crystal & symmetry & system & method & lowest zone-center optical phonon frequency (negative if imaginary) [cm⁻¹] \\
\hline
In2Bi2Se5 & #164 & -3% biaxial strain parallel to (0001) & rVV10 & -43.57 \\
Ti2WIn & #123 & uniaxially strained by +1% along [110] & PBEsol & 120.1 \\
AuCu4Ag & F-43m & on the lattice of AuCu4In & PBEsol & 63.23 \\
Cu3O & #162 & external pressure of 3 GPa & r2SCAN & 111.2 \\
WMoNiAl & #216 & lattice parameters set to TaMoNiAl values & PET-OMat-S (machine-learned potential) & 131.6 \\
L12-ordered Pt3Ni & - & shear strain of +2.25% between the [110] and [001] directions & MACE-MPA-0 (machine-learned potential) & 107.0 \\
Ga3AlAsSb2P & Pm & - & PET-OMAD-S (machine-learned potential) & 51.03 \\
BaSrPt2Ge6 & Amm2 & - & HSE06 & 83.34 \\
ZrPdAuZn & #216 & - & PBEsol & 79.88 \\
In5PSb4 & I-4 & - & PBEsol & 47.43 \\
Ti4C3N & #221 & - & HISS & 311.3 \\
SnH4 & #15 & - & optPBE-vdW & 25.54 \\
Cu3AuAl4 & #123 & - & PBEsol & 37.28 \\
YRh3P & #107 & - & HSE06 & 108.8 \\
MgYAu2Hg2 & #164 & lattice parameters set to MgYAu2Zn2 values & PBEsol & 40.44 \\
Pb2HfSe4 & #139 & - & MACE-MPA-0 (machine-learned potential) & -77.96 \\